Calculated properties

When Au substituting for Nb in Ba3SrNb2O9 (P-3m1) (1 in 4) is calculated with PBEsol, the calculated largest gap near EF is 2.149 eV and the calculated occupied-unoccupied gap is 2.149 eV. We ran PBEsol on InLaCa₂Se₄ (No. 10) and found that its volume is 27.4 Å3/atom. When Pd₃Rh₃Sc₅Y (No. 44) is calculated with PET-MAD-S 1.6 (machine-learned potential), the formation energy is -0.98 eV atom⁻¹. When a (101̄0) slab of AlZnNi₄Hf₂ (No. 164) (10.5 Å thick layer) is calculated with HSE06, the WF is 3.74 eV. When Sr₄P₂ClBr (No. 10) is calculated with RS-DDH, the calculated electronic band gap is 2.62 eV. We ran PBEsol on a neutral potassium vacancy (V_K) in MnKCl₃ (No. 140) (30-atom supercell, referenced to the pure elements) and found that its defect formation enthalpy ΔHf is 4.00 eV. We ran PBEsol+DMFT on neutral manganese on the antimony site (Mn_Sb) in MnHf₅Sb₂ (No. 15) (supercell of 32 atoms) and found that its largest screened d-shell local moment in the paramagnetic phase is 0.669 μ_B and its instantaneous d-shell moment (maximum over sites) is 2.139 μ_B. When a titanium substitutional on zirconium (Ti_Zr) (13-fold site) in Zr₃Fe₂Si₄ (No. 12) (1 of 9 replaced) is calculated with r²SCAN+rVV10, the substitutional energy is 0.38 eV. When a beryllium substitutional on silicon (Be_Si) (site 2 of 2) in SiO₂ (No. 72) (1 of 12 replaced) is calculated with SOGGA (remark: doubtful: it includes the strain energy of another functional's geometry), the substitutional energy is 6.71 eV. We ran r²SCAN+rVV10 on a zinc substitutional on nickel (Zn_Ni) in NiBa₃O₄ (No. 167) (1 of 4 replaced) and found that its M_tot per cell is 6 μ_B and its largest local spin magnetic moment μ_spin is 1.399 μ_B. We ran AM05 on a tin substitutional on copper (Sn_Cu) in chalcopyrite CuBSe₂ (No. 122) (1 of 8 replaced) and found that its calculated largest gap near EF is 0.272 eV and its calculated occupied-unoccupied gap is 0.000 eV. We ran SevenNet-l3i5 (machine-learned potential) on a gold substitutional on mercury (Au_Hg) (site 3 of 4) in Hg₂CdTe₃ (No. 156) (1 of 12 replaced) and found that its substitutional energy is 0.22 eV. When AlSi6CGe6 (P1) (far pair) is calculated with GFN1-xTB (tight binding), the energy change ΔE on forming the pair from isolated defects is -0.060 eV. When a sheet of VZr₃Se₈ (No. 166) (2-layer) is calculated with r²SCAN+D3(BJ), the density of electronic states g(E) within roughly 0.2 eV on either side of the Fermi level is 0.317 states/eV per atom, the spin polarization near EF is 74.02 % and the largest local spin magnetic moment μ_spin is 1.502 μ_B. When an antimony substitutional on tantalum (Sb_Ta) (site 2 of 2) in WNbTa₂S₈ (No. 156) (1 of 6 replaced) is calculated with HSE06 (remark: doubtful: it includes the strain energy of another functional's geometry), the substitutional energy is 5.25 eV. When a (001) slab of PtGeSb (No. 14) (11.7 Å thick layer) is calculated with LDA (remark: doubtful: it includes the strain energy of another functional's geometry), the surface energy is 1.17 J/m2. We ran PBEsol on Pt4Zn3Ga (Fmmm) and found that its density of electronic states g(E) within roughly 0.4 eV on either side of the Fermi level is 0.212 states/eV per atom. We ran PBEsol on a neutral cobalt vacancy (V_Co) (site 3 of 3) in Co₃Fe₁₃ (No. 123) (32-site supercell, μ_Co at the Co-rich limit) and found that its defect formation enthalpy ΔHf is 2.37 eV. We ran HSE06 on a (001) slab of Au₂NiLa (No. 63) (3.7 Å thick layer) (remark: doubtful: it includes the strain energy of another functional's geometry) and found that its surface energy is 1.23 J/m2. When Pt3Si (C2/m) is calculated with r²SCAN, the formation energy is -0.53 eV atom⁻¹. In experiments on Pt3Si (phase not stated), the formation enthalpy is -210.9 kJ/mol. We ran PET-OMat-S (machine-learned potential) on the (100) surface of NiAu5 (C2/m) (8.7 Å film) and found that its surface energy is 0.79 J/m2. When CuPdV₃ (No. 107) is calculated with PBEsol+DMFT, the largest screened d-shell local moment in the paramagnetic phase is 0.326 μ_B, the instantaneous d-shell moment (maximum over sites) is 1.960 μ_B and the quasiparticle mass enhancement 1/Z is 1.278. We ran HISS+SOC on a (112̄0) slab of TlBaAs (No. 156) (6.9 Å thick layer) and found that its calculated lowest direct bandgap is 1.145 eV. When the (010) surface of K2PdS2 (Cmc21) (5.7 Å film) is calculated with PBEsol, the surface energy is 0.35 J/m2. When SrSbS2I (P21/m) is calculated with SOGGA (remark: doubtful: it includes the strain energy of another functional's geometry), the formation energy is -1.10 eV atom⁻¹. We ran SOGGA on NiFe₅Mn (No. 107) (remark: doubtful) and found that its density of electronic states g(E) within roughly 0.4 eV on either side of the Fermi level is 1.116 states/eV per atom, its spin polarization near EF is -1.53 % and its largest local spin magnetic moment μ_spin is 2.359 μ_B. We ran PET-OMat-S (machine-learned potential) on As substituting for S (site 2 of 2) in MgCu2SiS3Se (Cm) (1 in 12) and found that its substitutional energy is 1.72 eV. We ran HSE06 on a (010) slab of In₃AsS₃ (No. 8) (8.1 Å thick layer) and found that its surface energy is 0.35 J/m2. When CuNiO2 (I4122) is calculated with RPA@r²SCAN, the mixing energy relative to CuO and NiO in the P42/mmc structure is 9.065 meV per atom. When the (100) surface of ZrSi2 (Cmcm) (9.2 Å film) is calculated with PBEsol, the WF is 4.44 eV. As measured, ZrSi2 (Cmcm) has a work function of 3.95 eV. We ran TASK on a (100) slab of NiFe₂B (No. 62) (7.9 Å thick layer) and found that its WF is 3.91 eV. We ran r²SCAN on neutral lithium on the yttrium site (Li_Y) in YLF (YLiF₄) (supercell of 24 atoms) and found that its M_tot per cell is 2 μ_B and its largest local spin magnetic moment μ_spin is 0.524 μ_B.